formula & symmetry & system & theory & result \\
\hline
HfSn3O8 & P2/m & neutral O vacancy (site 2 of 4), 24-atom cell & PBE & mean radial displacement of the defect's first coordination shell (positive outward) -0.030 Å; largest displacement magnitude among host-lattice atoms 0.192 Å \\
SiGe & P3m1 & neutral interstitial Cu atom, 32-atom cell, Ge-rich & PBEsol & defect formation energy 1.48 eV \\